crystal  symmetry  system  functional  remark  result
Al(111) whose terrace holds 8.2 H atoms per nm²  -  etch step *AlH2 + *H → AlH3(g) (the Al is an adatom, and takes H from the terrace), 1.10 nm² cell  r2SCAN+rVV10  other bonds change too  zero-point correction to the activation barrier -0.02 eV
gas-phase reaction Ru(CO)5 → Ru(CO)4 + CO  -  -  a collision-limit estimate on r2SCAN-D4//PBE0-D3(BJ) with Lindemann falloff  not checked against measurements  log10 of an upper bound on the rate constant in s⁻¹ (300 °C, in 100 Pa of N2) 4.2
α-alumina  R-3c  phosphorus-on-aluminum substitution, charge -1, spin 1/2, about C3 symmetry, nucleus: Al with 6 O at 1.87 to 1.98 Å, 3.18 Å from the atom with the most spin  HSE06  the isotropic part lacks core polarization  isotropic ²⁷Al hyperfine coupling a -5.84 MHz; axial ²⁷Al hyperfine coupling b (A∥ = a + 2b) 0.95 MHz
peroxo defect of charge +2 arising from hole self-trapping in noncrystalline In-Zn oxide (In:Zn molar ratio 1:5)  -  on atoms within a few Å of an O site at the top of the valence band, originally bonded to Zn at 1.93 Å, Zn at 1.94 Å, Zn at 1.97 Å, Zn at 2.49 Å, Fermi level at the conduction band minimum, against the perfect film  HISS  a learned potential made the glass; not checked against measurements, and a related check on crystals missed; one site in one model  formation energy (charge +2) 3.27 eV
N on O's site in amorphous In-Ga-Zn oxide (In:Ga:Zn = 2:1:1)  -  at an O site originally bonded to In at 2.10 Å, In at 2.17 Å, In at 2.19 Å, In at 2.38 Å, Fermi level at the conduction band minimum, against ½N2 and ½O2  DD-PBE0  a learned potential made the glass; not checked against measurements, and a related check on crystals missed; a single hole may be bound too weakly; one site in one model  formation energy (charge 0) 4.69 eV
gas-phase reaction Nb(OEt)5 → Nb(OH)(OEt)4 + C2H4  -  -  transition-state theory on ωB97M-V//PBE0-D3(BJ)  not checked against measurements  log10 of the high-pressure rate constant in s⁻¹ (200 °C) -14.9; log10 of the high-pressure rate constant in s⁻¹ (300 °C) -9.9; log10 of the high-pressure rate constant in s⁻¹ (400 °C) -6.3
O-deficient orthorhombic Pca2_1 Hf0.5Zr0.5O2 with uncompensated vacancies on 3.12% of the O sites  -  (111) film at -2% biaxial strain, one quasi-random Hf16Zr16O62 cell  HSE06 on r2SCAN+rVV10 geometries  not checked against measurements  calculated band gap (counting any defect levels) 2.39 eV
monoclinic (P21/c) HfO2 with Y on 6.25% of the cation sites and Ta on 6.25% of the cation sites  -  stress-free, one quasi-random Hf28Y2Ta2O64 cell  r2SCAN  not checked against measurements  energy relative to the polar Pca21 phase -53.9 meV per formula unit
dication [VO(OH)(H2O)4]²⁺ in water  -  octahedral, singlet  ωB97M-V/SMD//B3LYP-D4 with no outer waters  -  intrinsic atomic orbital charge on V 1.52 e; mean intrinsic atomic orbital charge per water ligand 0.23 e; intrinsic atomic orbital charge on the hydroxide ligand -0.14 e; intrinsic atomic orbital charge on the oxo ligand -0.28 e; intrinsic atomic orbital charge on the most positive H 0.460 e
Pca2₁ Hf0.5Zr0.5O2 with 6.25% Ge on the cation sites  -  (111) film at -1% biaxial strain, one quasi-random Hf15Zr15Ge2O64 cell, uniform polarization reversal through the tetragonal structure  r2SCAN  the same calculation in r2SCAN+rVV10 missed its lab check; the tetragonal structure is distorted; real films switch at far lower fields  intrinsic coercive field from the path's steepest slope (forward) 7.2 MV/cm; intrinsic coercive field from the path's steepest slope (backward) 8.3 MV/cm
Ce-doped m-HfO2 (P21/c, 6.25% of cation sites) with layer-by-layer dopant filling of adjacent cation planes normal to the polar phase's c axis  -  stress-free, Hf30Ce2O64 cell  r2SCAN  -  mean static permittivity (at fixed strain) 18.6; lowest principal static permittivity (at fixed strain) 15.5; middle principal static permittivity (at fixed strain) 19.2; highest principal static permittivity (at fixed strain) 21.0
MoF on the (110) surface of molybdenum precovered with 6.2 iodine atoms per nm²  -  1.12 nm² cell  rev-vdW-DF2  -  net Bader charge on the adsorbate 0.03 e; work function change on adsorption 0.25 eV; highest harmonic wavenumber of the adsorbate 560 cm-1
CH adsorbed on Al/Rh-terminated RhAl(110)  -  -  rev-vdW-DF2  this method missed its lab check  formation energy (against CH4(g) and H2(g)) 1.77 eV
reaction ring-C6* → chain-C6* on Si-terminated PtSi(011) (axes b < a < c)  -  chain-C6: a chain of bare carbon atoms, ring-C6: a ring of bare carbon atoms  optB88-vdW//rev-vdW-DF2  the same calculation in rev-vdW-DF2 missed its lab check; the surface itself rearranges  activation barrier from the adsorbed reactant 0.32 eV
diamond cubic silicon  -  carbon–vacancy pair (V_Si–C_Si), net spin 1 μB at charge +1 and 0 μB at charge 0  HSE06  the spin is unsure; may be a broken-symmetry spin state  transition level above valence band (+1/0) 0.21 eV; transition level below conduction band (+1/0) 0.93 eV
second transition state in the aqueous cleavage of the Si-Si bond of Si(OH)-Si under the dimer of a nine-atom cage cut from Si(100) and capped with H (a cluster model of silicon) by HF  -  3 further explicit waters, etchant at 1 mol/L, associative path; at this point: Si-Si breaks  ωB97M-V/SMD//B3LYP-D4  -  Si-Si Wiberg bond order (bond to the leaving group) 0.14; intrinsic atomic orbital charge on the central Si 1.07 e; intrinsic atomic orbital charge on the leaving Si -0.31 e
hexagonal MoSe2 (2H, P63/mmc) with 12.5% Nb occupancy of the Mo site (2.0×10²¹ Nb atoms/cm³)  -  bulk layered crystal, periodic array of neutral dopants, at the undoped r2SCAN+rVV10 lattice, no spin-orbit coupling  LAK on r2SCAN+rVV10 geometries  not checked against measurements  band velocity relative to the undoped band's (corrected for the array's band folding, at the Fermi surface) 0.96; spectral weight kept by the unfolded band (at the Fermi surface) 88 %; share of the band on Nb (at the Fermi surface) 7.4 %; share of the band on the replaced atom before doping (at the Fermi surface) 9.4 %
reaction Ru(EtCp)2(g) + AlH3(N(CH3)3)(g) → RuAl(s) + 2 cyclo[C(CHCH3)CHCHCHCH](g) + N(CH3)3(g) + 5/2 H2(g)  -  -  ωB97M(2) with measured sublimation enthalpies and rev-vdW-DF2's formation energy of the solid  the same calculation in ωB97M-V missed its lab check  reaction enthalpy at 298 K 2.17 eV
gas-phase protolysis RuCp2 + CH3OH → Ru(CH3O)Cp + CpH  -  -  PW6B95-D3(BJ)//ωB97X-D3(BJ)  the same calculation in ωB97M-V missed its lab check on transition metals' reaction enthalpies  reaction enthalpy at 298 K 258.2 kJ/mol
reaction Ru(EtCp)(dmpd)* → Ru(dmpd)* + (EtCp)* on Ru(0001) precovered with 5.0 H per nm²  -  1.59 nm² cell, dmpd: 2,4-dimethylpentadienyl  optB88-vdW//rev-vdW-DF2  the same calculation in rev-vdW-DF2 missed its lab check on clean surfaces' barriers; the search may have missed a lower arrangement of the layer; DFT didn't follow the whole path; the saddle is mainly another motion than the bond's breaking; the clean surface's value is doubtful  energy of the transition state less that on the clean surface, both relative to the gas 0.20 eV
gaseous GaH3(NHMe2)  -  name: (dimethylamine)trihydridogallium  ωB97X-D3(BJ)  -  zero-point energy 3.179 eV
Zr–O scission by 2 HF(aq) in the Zr(OH)3-OZr(OH)3 cluster representing ZrO2  -  3 further explicit waters, etchant at 1 mol/L, its parts already together, a path on which the metal first binds the new group  ωB97M-V/SMD//B3LYP-D4  this method missed its lab check; the metal has fewer neighbors than in many solids, so may react far more easily than its film; the metal may hold too few waters; ωB97M-V's barriers on metals are below measured ones; forms with a further bridge, which can be much lower, were left out  gas-phase electronic part of the Gibbs energy barrier at 25 °C 72.4 kJ/mol; continuum solvation part of the Gibbs energy barrier at 25 °C -10.1 kJ/mol; zero-point part of the Gibbs energy barrier at 25 °C -9.7 kJ/mol; thermal enthalpy part of the Gibbs energy barrier at 25 °C -3.8 kJ/mol; entropic (-TΔS) part of the Gibbs energy barrier at 25 °C 7.6 kJ/mol
SiH2F(ads) on W(110)  -  -  RPBE//rev-vdW-DF2  the same calculation in rev-vdW-DF2 missed its lab check  formation energy (against HF(g), SiH4(g) and H2(g)) -2.82 eV
titanium nitride  Fm-3m  in uniaxial strain normal to (100), lateral lattice held  r2SCAN  not checked against measurements; in r2SCAN an instability sets in before the peak  ideal strength in uniaxial strain (first peak of the true stress) 37.5 GPa; engineering tensile strain at the peak stress 15 %; ratio of the ideal strength to the longitudinal modulus 0.060
Ge–Te oxidation by Br2(aq) in GeTe modeled as the GeH2(OH)-TeGeH3 cluster  -  3 further explicit waters, etchant at 1 mol/L, an alternative to the lowest path found, multistep oxidation  PBE0-D3(BJ)/SMD//B3LYP-D4  this method missed its lab check; rough, as a constrained structure stands in for a saddle  Gibbs energy barrier at 25 °C (largest rise from the reactants or any minimum reached first) 23.7 kJ/mol
a free-standing (010) film of 8 cation layers cut from polar orthorhombic (Pmn21) HfO2  -  indexed on a 3.4 × 5.1 × 3.8 Å cell, bare  r2SCAN+rVV10  not checked against measurements; it may have no barrier to the lower form; only metastable; the k-mesh can miss a band edge  ionisation energy (mean of both faces) 8.23 eV; electron affinity (mean of both faces) 3.58 eV; calculated band gap (counting any surface states) 4.65 eV
amorphous HfO2 film on amorphous InGaZnO4  -  O atom (bonded to 2 Ga at 1.86 to 1.89 Å, 1 Hf at 2.26 Å and 1 In at 2.34 Å; 3.3 Å from the defect's centre; 2.0 Å into the amorphous InGaZnO4 from the interface) at interstitial H (charge +1; 0.4 Å into the amorphous HfO2 from the interface) in a stack  r2SCAN ΔSCF on HSE06 geometries  atoms' shifts narrowly missed their lab check; one small model of the interface; includes a wider rearrangement of the stack  core-level O 1s binding-energy shift (relative to the same atom without the defect) 0.64 eV
aqueous cleavage of the Si-O bond of Si(CH(CH3)2)(OH)2-OSiH3 (a cluster model of a low-k film or a silane's monolayer) by HF with H3O⁺  -  3 further explicit waters, etchant at 1 mol/L, its parts already together, an alternative to the lowest path found, associative path  r2SCAN-D4/SMD//B3LYP-D4  this method missed its lab check  Gibbs energy barrier at 25 °C (largest rise from the reactants or any minimum reached first) 67.9 kJ/mol
aqueous conversion of [Sc(HPO4)(H2O)5]⁺ (pentagonal bipyramidal, singlet, ligand bound by 2 phosphoryl O, protonated at phosphoryl O) to [Sc(H2PO4)(OH)(H2O)5]⁺ (capped trigonal prismatic, singlet, ligand bound by 1 phosphoryl O, protonated at phosphoryl O ×2)  -  balanced by liquid water; ligand, in any protonation state: phosphate  r2SCAN-D4/SMD//B3LYP-D4 with no outer waters  not checked against measurements  standard Gibbs energy change at 25 °C 10.2 kJ/mol
reaction Al(CH3)2* + TiF4* → Al(CH3)2F* + TiF3* on the Al-terminated Al3Ti(110) surface  -  -  rev-vdW-DF2  this method missed its lab check; the saddle has no imaginary mode on a rigid slab  activation barrier from the separately adsorbed reactants 0.63 eV
layer of atomic H on the Ir(111) surface  -  15.5 H atoms/nm²  rev-vdW-DF2  this method missed its lab check on pure metals  mean adsorption energy per H atom (H taken from gaseous ½ H2, negative if exothermic) -0.38 eV
clean Cu(100) single-crystal surface  -  ordered monolayer of the thiol C12H23F3S (R-SH → RS* + ½ H2, R = 12,12,12-trifluorododecyl), 3.94 molecules per nm², 1 per cell  rev-vdW-DF2  not checked against measurements; without the metal adatoms that real thiolates bind  reaction energy per molecule (from the uncoated surface and the gas, negative if favourable) -2.47 eV; reaction energy per area (from the uncoated surface and the gas, negative if favourable) -9.7 eV/nm²